According to optB88-vdW//rev-vdW-DF2, the reaction Ti(N(CH3)2)2Cl2* → Ti(CH3NCH2)(N(CH3)2)Cl2* + H* on Al-terminated γ-TiAl(110) precovered with 3.7 CH3CH(CH2)CH3 per nm² (slab area 1.37 × 10⁻¹⁴ cm² per cell) (remark: the same calculation in rev-vdW-DF2 missed its lab check on clean surfaces' barriers; the barrier may be too high, as the path starts above the reactants' lowest state; the surface itself rearranges; the layer rearranges into a higher form than its reference, and a lower one may exist; may include a further rebuilding of the surface; it binds differently on the clean surface) has an ETS(covered) − ETS(clean), both relative to the gas phase of 2.16 eV.
At the harmonic transition-state theory on RPBE//rev-vdW-DF2 level, the elementary step BH3* → BH2* + H* on O-covered Ru(0001) with 11.8 preadsorbed O atoms per nm² (slab area 1.02 × 10⁻¹⁴ cm² per cell) (remark: any barrier to entering the layer is left out) shows a log₁₀ of the reaction probability per gas-surface collision at 300 °C, without blocking by the layer of 0.0.
At the HSE06 level, Sn_{Hf}-Si_{Hf} in monoclinic HfO2 (ground-state structure at each charge state q) (remark: not checked against measurements) shows a lowest principal value of the force dipole tensor at defect charge q = 0 (positive when it dilates the crystal) of -8.8 eV, a median of the three elastic dipole tensor eigenvalues for the defect with charge 0 (positive when the crystal tends to expand) of 0.3 eV and a P1 in the 0 charge state (elastic dipole principal values ordered P1 ≥ P2 ≥ P3, positive for dilatation of the crystal) of 12.6 eV.
According to harmonic transition-state theory on optB88-vdW//rev-vdW-DF2, the elementary step NiCl2* + B* → NiCl* + BCl* on Ni(111) (remark: the same calculation in rev-vdW-DF2 missed its lab check on barriers; the saddle is only one stage's, and another may be higher; a lower path, on which other bonds change too, may exist; DFT didn't follow the whole path) has a log10 of the forward rate constant in s⁻¹ at 200 °C, per site at unit coverages of 7.4, a log10 of the forward rate constant in s⁻¹ at 300 °C, per site at unit coverages of 8.3, a log10 of the forward rate constant in s⁻¹ at 400 °C, per site at unit coverages of 8.9 and a log10(k_rev/s⁻¹) at 300 °C, per site at unit coverages of 4.6.
At the optB88-vdW//rev-vdW-DF2 level, the reaction H2* → 2 H* on Al/Sc-terminated Al3Sc(111) precovered with 16.4 Al per nm² (1.16 nm² cell) (remark: not checked against measurements; the surface itself rearranges) shows a reaction energy relative to isolated adsorbed species, without coadsorbate interactions of -0.83 eV.
At the r²SCAN+rVV10 level, the band of the antisymmetric Si-O stretch of O bonded to Mg and two Si (mixed with the bend of OH bonded to Si; 2 modes per cell) at the reacting site before the step Mg-O-H* + HfCl4 → Mg-O-HfCl3* + HCl (earlier: MgCp2 binds at O-H and loses Cp as CpH, then H2O replaces the grafted group's Cp with OH, releasing CpH) on SiO2(101) (α-cristobalite, 4.9 single silanols/nm²) (computational cell 1.6 nm² in area) (remark: such values missed their lab check in r2SCAN+rVV10; other bonds also changed, which the equation doesn't show) shows a lowest harmonic frequency in the band of 977 cm-1, a harmonic wavenumber of the highest mode in the band of 988 cm-1, a harmonic vibrational frequency for an electric field normal to the surface of 987 cm-1 and a harmonic vibrational frequency (E ∥ surface) of 979 cm-1.
At the HSE06 ΔSCF level, an O atom (bonded to 1 H at 0.98 Å, 1 Ga at 2.11 Å, 1 In at 2.24 Å and 1 Hf at 2.33 Å; bonded to the added H; 1.9 Å into the amorphous In3GaZn2O8 from the interface) at N on O's site with added H (charge +5; spin moment 1 μB; 1.8 Å into the amorphous In3GaZn2O8 from the interface) in a stack of amorphous HfO2 on amorphous In3GaZn2O8 (remark: atoms' shifts narrowly missed their lab check; one small model of the interface; the mean of any spin-split line; includes a wider rearrangement of the stack; atoms move off their sites) shows an O 1s BE shift (reference: mean peak position inside the amorphous In3GaZn2O8, defect absent) of 2.32 eV.
According to r2SCAN, an additional O atom in a-MoN (one simulation cell, energetically preferred site, four Mo atoms at 2.11, 2.12, 2.12 and 2.15 Å, ZPE neglected) (remark: not checked against measurements; a most stable site has a host atom moved to another place, and a lower one may have been missed; a learned potential made the glass) has an absorption energy per atom at the most stable site relative to triplet-state O2 gas of -3.16 eV.
At the TASK level, a regular As–As bond with an extra Cl near the interface of As-terminated In0.5Ga0.5As(001) capped by Al2O3 (1.2 Å below the upper Al2O3/As-terminated In0.5Ga0.5As(001) interface (interface 1), in the In0.5Ga0.5As) (remark: one site in one model; the passivant doesn't stay bonded at the defect; includes a wider rearrangement of the stack; the same calculation in HSE06 missed its lab check) shows an Et − Ev (0/-1), In0.5Ga0.5As of 0.04 eV.
According to RPBE//rev-vdW-DF2, the reaction SiH2I2* → SiHI2* + H* on Si-terminated PtSi(011) (axes b < a < c) precovered with 15.8 Si per nm² (slab area 1.58 × 10⁻¹⁴ cm² per cell) (remark: the search may have missed a lower arrangement of the layer) has an energy of the activated complex relative to the reactant in the gas phase of 0.84 eV.
According to HSE06 ΔSCF on r²SCAN+rVV10 geometries, an O atom (in C11H10Co2O5; bonded to C; one of 5 alike) of the adsorbed product of the step CCTBA → CO* + C11H10Co2O5* (CCTBA dissociates at its Co-C bond) on bare α-Al2O3(0001) (coverage 0.73 per nm²) (remark: its lab check passed, but had no case like this; the product may have lower forms; less sure, as electrons probably drifted into a level that the hole pulls down) has an EB(O 1s) (adsorbate-free surface E_vac = 0, calibrated to one experimental line) of 538.24 eV and an O 1s binding energy shift relative to the substrate peak of 3.00 eV.
According to r²SCAN with HSE06 band edges, a Ce_{Sc} center in cubic O3Sc2 in Ia-3 (Wyckoff 8a site with 6 O neighbours, mean distance 2.12 Å, under the most favourable growth conditions, Δμ_Ce = 0 eV and Δμ_Sc = -0.32 eV relative to the elemental phases) (remark: not checked against measurements) has a ΔEf(q = +1) with the Fermi energy at the VBM of -2.35 eV, a ΔEf(q = 0) with the Fermi energy at the VBM of 1.18 eV and a formation energy with the Fermi level at midgap of 0.49 eV.
According to r²SCAN + T-matrix and Boltzmann transport, a Rh_{Ge} center in zincblende GeSi (ordered structure, neutral charge state with 1 unpaired electron, defect concentration 1×10²⁰ cm⁻³) (remark: this method missed its lab check; leaves out scattering by the defect's spin or reorientation; rough, as its electronic state depends on the k-points; the real, disordered material conducts heat much less well) has a lattice thermal conductivity at 300 K with a boundary scattering length of 20 nm of 7.55 W m-1 K-1, a lattice thermal conductivity at 300 K with a boundary scattering length of 100 nm of 14.6 W m-1 K-1 and a lattice thermal conductivity at 300 K with a boundary scattering length of 1000 nm of 21.6 W m-1 K-1.
According to r²SCAN+rVV10//rev-vdW-DF2, PFO adsorbed on the Rh(100) surface (remark: the same calculation in rev-vdW-DF2 missed its lab check) has an E_f (vs. H2O(g), PH3(g), HF(g), H2(g)) of -3.33 eV.
According to LDA on PBEsol geometries, randomly placed Ge atoms on Mo sites in Mo in Im-3m (defect-to-lattice-site ratio 3.0:100) has a DOS at EF of 0.57 states/(eV atom).
According to ωB97M-V//r²SCAN+rVV10, the reaction H2(g) + C2H5* → H* + C2H6(g) (exchange with a surface group; the molecule's H atom bonds to the surface group's C atom, and the rest of the molecule stays on the surface) at a surface Ga atom on otherwise clean (11-20)-oriented GaN surface (co-adsorbed H on an adjacent N, slab supercell with 1.14 nm² surface area per side) (remark: not checked against measurements) has a barrier height referenced to the adsorbed state of 1.40 eV, a transition state energy with respect to the isolated reactants of 1.20 eV, an Ea,rev (from adsorbed products) of 1.34 eV and an overall energy barrier including desorption (largest rise from any state to a later one) of 1.40 eV.